Computed values

crystal & case & method & remark & result \\
\hline
aqueous Si(OH)$_{3}$-OSiH$_{3}$ + HF$_{2}$⁻ reaction (Si–O cleavage, SiO$_{2}$ cluster model) & 2 additional explicit water molecules, 1 M etchant, associative pathway, not the lowest path found & ωB97M-V/SMD//B3LYP-D4 & this method missed its lab check & Gibbs free energy barrier at 25 °C (largest rise from the reactants or any preceding minimum) 43.4 kJ mol⁻¹ \\
single Ni adatom on clean NiAl(110) & no chemical reaction with the support & RPBE & the same calculation in r2SCAN+rVV10 missed its lab check & E$_{bind}$ vs. free atom (> 0 if bound) 3.24 eV \\
SiO$_{2}$-on-Si$_{3}$N$_{4}$ structure & N atom (bonded to 3 Si at 1.69 to 1.78 Å; 2.9 Å from the defect's centre; 6.5 Å into the amorphous Si3N4 from the interface) at an N vacancy (charge -1; 4.6 Å into the amorphous Si3N4 from the interface) in a stack & HSE06 ΔSCF & atoms' shifts narrowly missed their lab check; one small model of the interface & N 1s core-electron binding energy shift (ΔCEBE), zeroed at the interior average of the amorphous Si$_{3}$N$_{4}$ film without the defect -1.35 eV \\
amorphous indium gallium oxide with an atomic In:Ga ratio of 3:1 & O atom (bonded to 4 In; 2.75 Å from the defect) at an O vacancy (charge +2; the missing O was bonded to 4 In; nearest metals In at 2.3 Å, In at 2.3 Å, In at 2.5 Å, In at 3.0 Å and In at 3.2 Å) & LAK on r²SCAN geometries & such values missed their lab check; a learned potential made the glass; includes a lasting rearrangement of the glass & C_Q(¹⁷O) -1.93 MHz \\
one Ag atom on free-standing graphene with a 21.8° tilt boundary of pentagons and heptagons & - & HSE06+rVV10 on r²SCAN+rVV10 geometries & not checked against measurements & penetration barrier through the sheet from the landing site 8.49 eV \\
low-density a-InGaZnO$_{4}$ (ρ = 5.24 g/cm³) & O atom (bonded to 1 In, 1 Ga and 2 Zn; 3.01 Å from the defect) at interstitial H (charge -1; as H on metal; nearest metals In at 1.9 Å, In at 2.1 Å, Ga at 3.1 Å, Ga at 3.1 Å and Zn at 3.4 Å) & HSE06 on r²SCAN geometries & such values missed their lab check; a learned potential made the glass; usually not the lowest form at this charge & C_Q(¹⁷O) 2.15 MHz \\
dissociation of [Mn(NH$_{3}$)(H$_{2}$O)$_{5}$]³⁺ into [Mn(NH$_{3}$)(OH)(H$_{2}$O)$_{4}$]²⁺ and H⁺ in water & - & PBE0-D3(BJ)/SMD//B3LYP-D4 with 12 explicit outer waters & the same calculation in ωB97M-V/SMD missed its lab check; the method's mean absolute error on like measurements is 2.2 log units; a structure keeps a stray imaginary mode & acidity constant pK_a at 25 °C -0.4 \\
amorphous oxide with a metal composition of In:Ga:Zn = 1:1:4 & O atom (bonded to 1 In and 3 Zn; 3.92 Å from the defect) at an O vacancy holding two H (charge +2; as one H on metal and a hydroxyl; the missing O was bonded to 4 Zn; nearest metals Zn at 2.0 Å, Zn at 2.3 Å, Zn at 2.3 Å, Zn at 2.3 Å and Zn at 3.5 Å) & LAK on r²SCAN geometries & such values missed their lab check; a learned potential made the glass; the sign means little, as η is near 1 & C_Q(¹⁷O) -3.10 MHz \\